Relaxed structures from a DFT study of an O vacancy near the interface of amorphous SiO2 on β-Ga2O3(-201)

They can include metastable forms and reference structures, such as a clean host or a free molecule. Learned potentials proposed many of the starting structures, and made any amorphous part.

A periodic cell (Ga60O155Si33, charge +2), relaxed in r2SCAN:
248
Lattice="10.5862 0 0 0.3246 10.5813 0 0 0 27.0751" pbc="T T T"
Ga 2.063 4.322 0.253
Ga 4.001 6.864 0.305
Ga 7.946 0.546 0.368
Ga 10.225 2.794 0.763
O 9.744 1.035 0.893
O 3.43 5.183 0.912
O 8.032 9.341 0.92
O 9.465 6.444 1.049
O 5.718 7.171 0.957
O 2.095 0.365 1.244
O 1.387 2.965 1.184
Ga 6.338 8.825 1.334
O 10.79 8.893 1.282
O 6.875 1.603 1.384
O 2.892 8.012 1.363
O 4.058 2.397 1.479
O 8.963 3.844 1.453
O 6.223 4.482 1.497
O 5.098 10.104 1.488
Ga 0.124 0.096 2.335
Ga 5.268 1.187 2.349
Ga 7.357 3.188 2.266
Ga 4.521 4.05 2.324
Ga 9.001 8.514 2.342
Ga 6.436 6.109 2.397
Ga 3.504 9.628 2.405
Ga 2.462 2.054 2.49
Ga 1.36 7.743 2.522
Ga 9.49 5.367 2.559
O 7.187 7.957 2.979
O 0.755 1.546 3.338
O 10.115 7.266 3.337
O 9.512 10.051 3.314
O 4.963 5.649 3.433
O 1.697 9.404 3.381
O 3.507 0.733 3.483
O 5.743 2.84 3.466
O 2.955 3.629 3.466
O 10.717 4.363 3.524
O 7.864 5.327 3.456
O 2.218 6.446 3.539
O 6.357 0.044 3.597
O 8.514 2.265 3.587
O 4.508 8.496 3.612
Ga 7.986 0.615 4.201
Ga 10.181 2.698 4.218
Ga 1.796 4.781 4.237
Ga 3.903 6.877 4.239
Ga 6.149 9.015 4.281
Ga 5.574 3.08 5.297
Ga 7.739 5.239 5.344
Ga 9.935 7.336 5.29
Ga 1.524 9.473 5.313
Ga 3.409 0.948 5.351
O 7.283 3.539 5.824
O 9.48 5.628 5.775
O 1.059 7.754 5.75
O 3.231 9.832 5.829
O 5.106 1.392 5.862
O 8.706 8.524 5.937
O 0.015 0.082 6.015
O 6.538 6.44 5.991
O 7.87 0.736 6.053
O 2.231 2.153 6.072
O 10.077 2.849 6.051
O 4.408 4.258 6.071
O 1.64 4.923 6.061
O 3.776 7.015 6.061
O 5.983 9.162 6.083
Ga 0.675 1.59 7.12
Ga 8.269 2.478 7.105
Ga 2.871 3.672 7.135
Ga 10.479 4.562 7.112
Ga 5.013 5.797 7.099
Ga 2.058 6.677 7.093
Ga 7.172 7.935 7.104
Ga 4.213 8.815 7.146
Ga 9.358 10.06 7.055
Ga 6.074 0.377 7.163
O 9.479 1.253 8.091
O 1.08 3.335 8.149
O 8.917 3.992 8.126
O 3.239 5.42 8.107
O 0.493 6.114 8.069
O 5.403 7.542 8.075
O 2.644 8.22 8.075
O 7.603 9.68 8.066
O 4.834 10.367 8.115
O 6.75 1.899 8.168
O 8.246 6.81 8.228
O 10.413 8.944 8.188
O 1.701 0.487 8.298
O 6.088 4.721 8.281
O 3.912 2.608 8.358
Ga 9.913 7.299 8.839
Ga 7.745 5.173 8.925
Ga 1.489 9.407 8.874
Ga 3.362 0.953 8.999
Ga 5.572 3.087 8.99
Ga 9.334 1.348 9.964
Ga 3.109 5.53 9.99
Ga 5.247 7.667 9.969
Ga 7.422 9.814 9.972
Ga 0.943 3.431 10.057
O 6.989 8.069 10.348
O 4.816 5.951 10.441
O 9.163 10.228 10.35
O 0.422 1.762 10.555
O 2.634 3.869 10.595
O 1.994 6.781 10.732
O 9.802 7.315 10.675
O 4.158 8.927 10.656
O 1.297 9.428 10.691
O 5.967 0.376 10.803
O 3.138 1.151 10.798
O 5.608 3.25 10.832
O 7.65 5.209 10.78
O 10.336 4.583 10.914
O 8.306 2.29 11.277
Ga 7.953 7.049 11.615
Ga 10.204 9.181 11.615
Ga 0.475 6.186 11.699
Ga 2.676 8.371 11.742
Ga 5.718 4.929 11.826
Ga 1.475 0.711 11.921
Ga 6.42 1.844 11.982
Ga 3.533 2.814 12.039
Ga 8.754 4.141 12
Ga 4.651 10.46 11.961
O 8.605 8.68 12.425
O 10.36 0.18 12.633
O 6.346 6.499 12.606
O 2.925 10.005 12.685
O 4.756 1.594 12.786
O 4.178 4.435 12.847
O 0.686 7.875 12.821
O 1.912 2.317 12.928
O 8.968 5.97 12.938
Ga 9.116 1.414 13.007
O 1.418 5.157 12.996
O 3.644 7.282 12.976
O 6.977 3.711 13.167
O 5.689 9.377 13.163
O 7.461 0.752 13.353
O 9.685 3.117 13.358
Ga 3.077 5.706 13.629
Ga 7.462 9.521 13.558
Ga 5.366 7.648 13.718
Ga 0.842 3.555 13.758
Si 8.42 6.59 14.428
Si 0.566 7.902 14.463
O 7.378 7.855 14.517
Si 6.994 3.885 14.835
O 0.888 9.397 14.943
O 1.668 6.859 15.038
O 9.78 7.254 15.041
O 7.811 5.267 15.163
O 4.806 7.255 15.397
O 7.668 2.565 15.513
O 5.507 4.003 15.499
O 0.744 4.21 15.462
O 9.281 0.428 15.589
O 3.149 5.174 15.664
Si 1.512 5.513 15.971
Si 0.506 10.463 16.095
O 1.167 1.164 16.288
Si 8.124 1.286 16.39
O 3.253 2.804 16.405
Si 4.192 4.111 16.416
Si 4.851 8.046 16.765
O 3.902 9.386 16.848
O 6.883 0.363 16.883
O 6.383 8.496 17.125
Si 2.142 2.025 17.288
O 0.963 5.976 17.387
O 0.519 9.581 17.44
O 8.94 1.738 17.701
O 4.492 4.585 17.944
O 4.264 7.153 18.006
Si 6.764 9.802 17.988
O 3.047 1.085 18.214
O 8.161 4.17 18.186
O 1.326 2.987 18.316
Si 3.825 10.137 18.296
O 9.168 6.463 18.732
Si 4.89 5.918 18.822
O 6.494 6.128 18.811
Si 0.202 6.302 18.783
O 5.383 10.147 18.825
Si 8.501 2.748 18.864
Si 1.009 9.241 18.947
O 8.011 9.525 18.998
Si 7.93 5.487 19.105
O 2.596 9.486 19.161
O 0.778 7.692 19.32
O 7.12 2.233 19.551
Si 0.67 3.466 19.727
O 0.577 5.08 19.762
O 10.554 10.127 19.844
O 9.766 2.838 19.868
Si 9.004 9.808 20.253
O 4.342 5.911 20.355
O 7.926 4.998 20.652
Si 6.952 1.59 21.035
O 1.501 3.057 21.041
O 8.059 0.433 21.113
O 5.454 1.01 21.239
O 9.118 8.572 21.307
O 3.303 10.344 21.757
Si 7.334 4.36 22.017
Si 4.434 5.592 21.957
O 7.384 2.744 22.086
Si 4.168 0.833 22.198
O 5.766 4.709 22.185
O 3.534 2.286 22.428
Si 2.35 3.361 22.375
O 3.065 4.812 22.38
O 0.9 8.832 22.566
Si 9.837 8.694 22.753
Si 2.189 9.8 22.858
O 4.6 6.855 22.983
O 8.281 4.955 23.184
O 1.247 0.585 23.451
O 9.318 10.056 23.496
O 4.722 0.356 23.646
O 9.304 7.409 23.597
O 1.391 3.163 23.718
O 3.111 9.159 24.026
Si 8.306 6.24 24.151
Si 0.933 1.785 24.444
O 6.771 6.596 24.456
Si 5.236 7.109 24.477
Si 4.442 9.859 24.664
Si 9.009 0.228 24.913
O 9.965 1.582 24.879
O 5.489 8.674 24.89
O 8.933 5.802 25.582
O 4.229 6.535 25.616
O 7.674 0.706 25.664
O 1.737 1.646 25.891
O 9.853 9.614 25.935
O 3.763 0.003 26.083
O 0.508 7.266 26.303
O 1.767 9.583 26.284
Si 2.297 0.312 26.672
O 0.394 4.67 26.704
Si 10.066 6.049 26.654
Si 0.429 8.834 26.684

A periodic cell (Ga60O155Si33, charge +1, net moment 1 μB), relaxed in r2SCAN:
248
Lattice="10.5862 0 0 0.3246 10.5813 0 0 0 27.0751" pbc="T T T"
Ga 3.032 3.597 0.064
Ga 8.023 0.609 0.377
Ga 4.024 6.739 0.362
Ga 10.374 3.013 0.624
O 9.794 1.178 0.843
O 8.059 9.389 0.904
O 5.745 7.191 0.982
O 1.54 3.046 1.125
O 3.538 5.117 1.066
O 9.292 6.46 1.105
O 2.044 0.322 1.212
Ga 6.365 8.857 1.292
O 10.79 8.86 1.263
O 6.887 1.631 1.376
O 4.065 2.488 1.427
O 2.941 7.978 1.396
O 5.114 10.138 1.473
O 6.306 4.51 1.569
O 9.065 3.791 1.653
Ga 0.134 0.167 2.24
Ga 5.284 1.212 2.338
Ga 7.417 3.182 2.285
Ga 9.05 8.483 2.272
Ga 4.572 4.158 2.423
Ga 6.519 6.158 2.419
Ga 3.51 9.637 2.368
Ga 2.419 2.146 2.512
Ga 1.407 7.739 2.52
Ga 9.524 5.369 2.599
O 7.224 8.006 2.974
O 0.762 1.562 3.349
O 10.178 7.271 3.343
O 9.543 10.064 3.251
O 3.516 0.798 3.424
O 1.72 9.418 3.363
O 5.727 2.846 3.462
O 7.917 5.413 3.533
O 5.074 5.707 3.532
O 6.367 0.083 3.608
O 3.032 3.619 3.569
O 0.173 4.402 3.611
O 2.267 6.475 3.596
O 4.522 8.555 3.626
O 8.488 2.267 3.675
Ga 8.027 0.581 4.195
Ga 10.179 2.726 4.196
Ga 1.849 4.803 4.256
Ga 3.948 6.928 4.25
Ga 6.181 9.042 4.262
Ga 3.42 0.979 5.303
Ga 5.586 3.096 5.295
Ga 9.965 7.343 5.274
Ga 1.541 9.492 5.27
Ga 7.761 5.263 5.378
O 9.496 5.66 5.838
O 1.073 7.787 5.781
O 3.24 9.873 5.821
O 5.108 1.412 5.864
O 7.283 3.564 5.854
O 8.733 8.529 5.946
O 0.033 0.086 6.017
O 6.563 6.454 6.046
O 7.882 0.726 6.058
O 2.252 2.167 6.08
O 10.09 2.86 6.056
O 4.435 4.275 6.099
O 1.672 4.947 6.091
O 3.804 7.053 6.081
O 6.006 9.178 6.077
Ga 9.38 10.063 7.048
Ga 6.092 0.384 7.143
Ga 0.692 1.6 7.1
Ga 8.293 2.485 7.091
Ga 2.892 3.691 7.135
Ga 10.504 4.576 7.119
Ga 5.033 5.82 7.115
Ga 2.076 6.7 7.098
Ga 7.192 7.953 7.112
Ga 4.226 8.836 7.129
O 9.494 1.259 8.09
O 8.938 3.995 8.146
O 3.263 5.444 8.121
O 0.525 6.123 8.104
O 5.418 7.572 8.091
O 2.665 8.244 8.089
O 7.615 9.689 8.074
O 4.853 10.381 8.116
O 6.768 1.904 8.17
O 1.097 3.345 8.156
O 10.418 8.966 8.216
O 1.706 0.511 8.31
O 6.098 4.742 8.312
O 8.256 6.834 8.264
O 3.922 2.629 8.374
Ga 9.932 7.309 8.843
Ga 7.766 5.182 8.926
Ga 1.503 9.426 8.873
Ga 3.376 0.967 8.99
Ga 5.592 3.094 8.985
Ga 9.339 1.365 9.949
Ga 3.119 5.548 9.991
Ga 5.255 7.69 9.968
Ga 7.424 9.835 9.964
Ga 0.95 3.446 10.051
O 6.99 8.098 10.379
O 9.158 10.255 10.376
O 4.82 5.98 10.464
O 0.418 1.784 10.57
O 2.635 3.892 10.607
O 2.009 6.798 10.747
O 9.812 7.332 10.686
O 4.168 8.944 10.674
O 1.305 9.447 10.698
O 5.969 0.391 10.811
O 3.143 1.165 10.796
O 5.61 3.264 10.835
O 7.658 5.224 10.788
O 10.347 4.598 10.923
O 8.31 2.308 11.273
Ga 7.963 7.063 11.618
Ga 10.211 9.195 11.615
Ga 0.487 6.2 11.7
Ga 2.683 8.387 11.75
Ga 5.725 4.944 11.826
Ga 1.481 0.722 11.914
Ga 6.419 1.861 11.983
Ga 3.538 2.826 12.031
Ga 8.762 4.159 11.998
Ga 4.655 10.474 11.962
O 8.625 8.684 12.45
O 10.369 0.191 12.642
O 6.357 6.506 12.623
O 2.93 10.022 12.694
O 4.756 1.608 12.791
O 0.691 7.881 12.83
O 1.919 2.328 12.929
O 4.184 4.447 12.853
O 8.967 5.977 12.948
Ga 9.118 1.429 12.97
O 1.421 5.173 13.009
O 3.644 7.3 12.996
O 6.97 3.719 13.171
O 5.691 9.393 13.178
O 7.467 0.768 13.349
O 9.684 3.128 13.355
Ga 3.084 5.716 13.632
Ga 7.467 9.535 13.556
Ga 5.373 7.659 13.725
Ga 0.842 3.563 13.75
Si 8.41 6.598 14.431
Si 0.558 7.904 14.469
O 7.376 7.87 14.528
Si 6.98 3.894 14.835
O 0.873 9.401 14.943
O 9.772 7.254 15.049
O 1.659 6.868 15.059
O 7.795 5.277 15.167
O 4.811 7.242 15.401
O 7.652 2.573 15.513
O 5.494 4.006 15.506
O 0.736 4.209 15.459
O 9.256 0.42 15.598
O 3.136 5.178 15.678
Si 1.496 5.513 15.975
Si 0.484 10.464 16.092
O 1.145 1.167 16.275
Si 8.1 1.29 16.385
O 3.24 2.804 16.413
Si 4.179 4.112 16.424
Si 4.841 8.036 16.768
O 3.887 9.374 16.84
O 6.853 0.369 16.871
O 6.37 8.493 17.132
Si 2.116 2.024 17.28
O 0.927 5.96 17.39
O 0.502 9.582 17.437
O 8.909 1.746 17.698
O 4.484 4.582 17.952
O 4.25 7.147 18.009
Si 6.742 9.81 17.983
O 3.011 1.072 18.204
O 8.102 4.169 18.217
O 1.292 2.98 18.303
Si 3.8 10.128 18.287
Si 4.861 5.915 18.843
Si 10.762 6.286 18.794
O 9.141 6.441 18.766
O 5.358 10.15 18.813
Si 8.461 2.741 18.872
O 6.464 6.133 18.867
Si 0.987 9.232 18.944
O 7.993 9.548 18.988
O 2.577 9.467 19.149
Si 7.897 5.477 19.156
O 0.753 7.683 19.311
O 7.088 2.204 19.555
Si 0.642 3.448 19.724
O 0.565 5.064 19.768
O 10.537 10.123 19.84
O 9.732 2.835 19.865
Si 8.985 9.805 20.251
O 4.279 5.903 20.359
O 7.901 4.983 20.7
Si 6.919 1.563 21.041
O 1.474 3.005 21.02
O 8.052 0.429 21.122
O 5.432 0.954 21.226
O 9.088 8.541 21.265
O 3.287 10.294 21.724
Si 4.358 5.578 21.967
O 7.305 2.724 22.094
Si 7.28 4.343 22.061
Si 4.14 0.787 22.182
O 5.714 4.725 22.191
O 3.509 2.242 22.395
Si 2.309 3.304 22.368
O 3.008 4.759 22.357
O 0.869 8.78 22.513
Si 9.809 8.621 22.718
Si 2.14 9.773 22.807
O 4.443 6.842 22.994
O 1.156 0.564 23.322
O 8.221 4.882 23.256
O 9.318 7.297 23.511
O 9.234 9.937 23.491
O 4.692 0.322 23.632
O 1.347 3.096 23.693
O 3.041 9.18 24.011
Si 8.233 6.244 24.132
O 6.697 6.677 24.215
Si 0.825 1.719 24.372
Si 5.159 7.093 24.462
O 9.84 1.545 24.714
Si 4.378 9.854 24.663
Si 8.961 0.161 24.883
O 5.387 8.65 24.915
O 7.645 0.62 25.675
O 8.656 5.992 25.658
O 4.283 6.445 25.655
O 1.545 1.446 25.834
O 9.932 9.619 25.906
O 3.695 0.022 26.065
O 0.367 7.14 26.337
O 1.818 9.354 26.314
Si 2.197 0.184 26.641
O 10.581 4.516 26.643
Si 9.869 5.949 26.694
Si 0.406 8.709 26.666

A periodic cell (Ga60O155Si33, charge +1, net moment 1 μB), relaxed in r2SCAN:
248
Lattice="10.5862 0 0 0.3246 10.5813 0 0 0 27.0751" pbc="T T T"
Ga 2.952 3.552 0.021
Ga 4.427 6.698 0.021
Ga 8.002 0.623 0.437
Ga 10.282 3.006 0.723
O 3.267 5.365 0.777
O 9.764 1.184 0.891
O 5.973 7.18 0.858
O 3.271 8 1.026
O 8.04 9.439 1.041
O 1.48 3.109 1.127
O 9.139 6.454 1.122
O 2.128 0.392 1.18
O 10.688 9.037 1.323
O 6.816 1.667 1.382
O 4.005 2.601 1.403
Ga 2.097 6.686 1.449
Ga 6.348 8.884 1.377
O 5.072 10.144 1.514
O 6.136 4.532 1.552
O 8.959 3.839 1.681
Ga 7.325 3.232 2.32
Ga 3.396 9.633 2.34
Ga 0.104 0.096 2.36
Ga 5.238 1.199 2.379
Ga 6.43 6.179 2.442
Ga 9.07 8.509 2.361
Ga 2.348 2.153 2.498
Ga 4.525 4.118 2.521
Ga 9.367 5.441 2.696
O 7.054 7.995 3.035
O 0.686 1.632 3.319
O 2.105 6.464 3.301
O 1.738 9.577 3.317
O 3.509 0.9 3.423
O 4.865 5.789 3.411
O 9.504 10.058 3.402
O 5.662 2.862 3.503
O 2.921 3.693 3.509
O 7.7 5.24 3.55
O 9.753 7.175 3.466
O 6.292 0.083 3.648
O 10.639 4.413 3.612
O 4.381 8.584 3.611
O 8.396 2.261 3.69
Ga 7.951 0.579 4.243
Ga 10.083 2.734 4.204
Ga 1.717 4.851 4.215
Ga 3.73 6.983 4.184
Ga 6.049 9.04 4.282
Ga 1.477 9.483 5.155
Ga 3.357 0.974 5.299
Ga 9.858 7.346 5.3
Ga 5.543 3.061 5.356
Ga 7.676 5.241 5.414
O 1.009 7.77 5.705
O 3.161 9.878 5.821
O 5.044 1.389 5.896
O 7.225 3.541 5.907
O 9.402 5.643 5.873
O 10.578 0.06 6.02
O 1.605 4.973 6.045
O 6.481 6.453 6.042
O 3.69 7.037 6.016
O 8.655 8.53 6.023
O 7.813 0.725 6.1
O 2.194 2.177 6.065
O 10.027 2.851 6.066
O 4.374 4.269 6.078
O 5.914 9.173 6.093
Ga 0.641 1.579 7.073
Ga 8.239 2.466 7.13
Ga 2.823 3.698 7.115
Ga 10.428 4.568 7.123
Ga 4.951 5.823 7.09
Ga 1.991 6.718 7.064
Ga 7.116 7.952 7.126
Ga 4.146 8.859 7.122
Ga 9.334 10.055 7.055
Ga 6.03 0.376 7.183
O 9.45 1.248 8.098
O 1.048 3.36 8.14
O 3.195 5.452 8.093
O 0.458 6.127 8.085
O 5.326 7.566 8.074
O 2.599 8.24 8.073
O 7.537 9.684 8.102
O 4.782 10.38 8.14
O 6.706 1.898 8.206
O 8.882 3.977 8.182
O 10.364 8.959 8.227
O 1.646 0.521 8.316
O 6.028 4.745 8.306
O 8.181 6.825 8.279
O 3.86 2.64 8.365
Ga 9.864 7.304 8.839
Ga 7.697 5.171 8.932
Ga 1.449 9.429 8.864
Ga 3.313 0.982 8.991
Ga 5.526 3.1 8.991
Ga 9.303 1.363 9.955
Ga 0.907 3.452 10.039
Ga 3.071 5.553 9.967
Ga 5.202 7.693 9.955
Ga 7.381 9.831 9.985
O 6.936 8.091 10.383
O 9.118 10.255 10.38
O 4.769 5.983 10.457
O 0.381 1.792 10.572
O 2.592 3.9 10.597
O 1.972 6.799 10.748
O 9.768 7.331 10.684
O 4.129 8.946 10.681
O 1.27 9.451 10.694
O 5.936 0.385 10.843
O 3.109 1.175 10.801
O 5.56 3.263 10.843
O 7.604 5.219 10.796
O 10.304 4.601 10.918
O 8.275 2.304 11.28
Ga 7.921 7.064 11.619
Ga 10.177 9.196 11.611
Ga 0.445 6.202 11.695
Ga 5.686 4.955 11.811
Ga 2.646 8.39 11.751
Ga 1.448 0.727 11.913
Ga 6.387 1.864 11.998
Ga 3.509 2.826 12.021
Ga 8.727 4.157 11.999
Ga 4.625 10.474 11.974
O 8.585 8.689 12.44
O 10.338 0.191 12.641
O 6.321 6.502 12.633
O 2.896 10.026 12.694
O 4.723 1.612 12.802
O 4.155 4.446 12.846
O 0.669 7.883 12.825
O 1.892 2.331 12.929
O 8.945 5.987 12.941
Ga 9.091 1.432 12.969
O 1.384 5.176 13.004
O 3.614 7.311 13.011
O 6.974 3.712 13.17
O 5.659 9.394 13.197
O 7.444 0.772 13.374
O 9.663 3.13 13.357
Ga 3.051 5.714 13.607
Ga 7.438 9.539 13.56
Ga 5.345 7.658 13.738
Ga 0.819 3.565 13.751
Si 8.405 6.609 14.429
Si 0.554 7.906 14.464
O 7.364 7.873 14.529
Si 7.003 3.894 14.83
O 0.885 9.403 14.931
O 9.765 7.268 15.046
O 1.65 6.864 15.056
O 7.807 5.281 15.168
O 4.831 7.242 15.431
O 7.69 2.594 15.537
O 5.509 4.003 15.471
O 0.743 4.207 15.465
O 9.287 0.425 15.623
O 3.146 5.182 15.674
Si 1.508 5.511 15.977
Si 0.52 10.46 16.093
O 1.179 1.164 16.285
Si 8.142 1.309 16.405
O 3.271 2.8 16.378
Si 4.202 4.112 16.392
Si 4.889 8.03 16.798
O 6.885 0.4 16.888
O 3.932 9.362 16.878
O 6.417 8.507 17.148
Si 2.166 2.025 17.269
O 0.961 5.959 17.401
O 0.577 9.557 17.425
O 8.966 1.752 17.717
O 4.547 4.564 17.917
Si 6.785 9.832 17.988
O 4.334 7.131 18.052
O 3.075 1.087 18.192
O 1.37 2.998 18.302
O 8.252 4.189 18.276
Si 3.857 10.144 18.307
Si 4.946 5.866 18.834
Si 0.248 6.297 18.819
O 9.216 6.479 18.826
O 5.413 10.172 18.837
Si 8.579 2.748 18.908
O 6.547 6.088 18.887
Si 1.056 9.24 18.941
O 8.046 9.577 18.978
Si 7.995 5.488 19.213
O 2.635 9.499 19.178
O 0.846 7.691 19.323
O 7.2 2.249 19.609
Si 0.755 3.455 19.739
O 0.643 5.07 19.789
O 10.599 10.154 19.802
O 9.856 2.812 19.899
Si 9.055 9.823 20.222
O 4.373 5.77 20.352
O 8.01 5.018 20.771
O 1.634 3.024 21.014
O 8.14 0.422 21.138
Si 7.045 1.591 21.087
O 9.185 8.541 21.203
O 5.543 1.03 21.282
O 3.441 10.311 21.707
Si 4.486 5.516 21.961
Si 7.422 4.339 22.128
Si 4.265 0.796 22.233
O 7.485 2.723 22.151
O 5.84 4.674 22.259
Si 2.397 3.294 22.413
O 3.132 4.741 22.433
O 1.026 8.819 22.35
O 3.587 2.22 22.525
Si 9.991 8.607 22.608
Si 2.273 9.784 22.75
O 4.653 6.859 22.878
O 1.289 0.561 23.294
O 8.357 4.861 23.349
O 9.68 7.189 23.313
O 9.367 9.841 23.471
O 4.815 0.231 23.651
O 1.354 3.079 23.682
Si 8.518 6.322 24.034
O 7.039 6.943 23.956
O 3.109 9.134 23.977
Si 5.463 7.057 24.291
Si 0.919 1.669 24.38
Si 4.443 9.776 24.662
O 9.99 1.318 24.83
Si 9.384 10.534 24.932
O 5.406 8.543 24.972
O 4.795 6.123 25.433
O 8.954 6.298 25.584
O 7.754 0.466 25.711
O 1.743 1.501 25.803
O 9.894 9.232 25.837
O 4.08 10.507 26.062
O 1.748 9.448 26.314
Si 2.274 0.198 26.638
O 10.486 4.491 26.686
Si 9.884 5.954 26.827
Si 0.43 8.725 26.844
O 0.676 7.04 26.928
